DFT results

compound, symmetry, method, bulk modulus B [GPa]
PbCdSnS3, P3m1, PET-OMat-S (machine-learned potential), 57
TiSnS4, I-4, PET-OMat-S (machine-learned potential), 10
ordered MgSnP1.5Sb0.5, C2, DFT (PBEsol), 53
BeZn4Se5, R3m, PET-OMAD-S (machine-learned potential), 64
Be4IrTl, F-43m, PET-OMAD-S (machine-learned potential), 158
Ag2SnTe3, Imm2, DFT (PBEsol), 46
Cs3NaTe, Pm-3m, PET-MAD-S 1.6 (machine-learned potential), 8
CoPtSi4, P4/mmm, PET-OMAD-S (machine-learned potential), 166
RbTe, Pbam, r2SCAN meta-GGA, 14
GaAsO4, Cmmm, SevenNet-0 (machine-learned potential), 177
SrPtSe6, P-1, DFT (PBEsol), 25
Cs4Sr4AsPBi2, I4mm, DFT (PBEsol), 17
Li2BaP2, I4/mmm, DFT (PBEsol), 48
ordered Sn0.125Si0.875C, F-43m, PET-OMAD-S (machine-learned potential), 201
Ta8Pd, I4/mmm, r2SCAN meta-GGA, 207
AuAgSn, Imm2, DFT (PBEsol), 65
Zr4ZnSiC2, P-6m2, SevenNet-0 (machine-learned potential), 129
HfW2C3, P-3m1, DFT (PBEsol), 341
WCuIrRh, I-4m2, PET-OMat-S (machine-learned potential), 267
In3Ga3P5Bi, Cm, DFT (PBEsol), 65
VNb2TaC4, Pmmm, DFT (PBEsol), 321
Au2CdGeSe2S2, P1, DFT (PBEsol), 26
SrPdZnAl2, I4mm, HSEsol, 69
SrEuIr4Ge4, Cmmm, MACE-MPA-0 (machine-learned potential), 92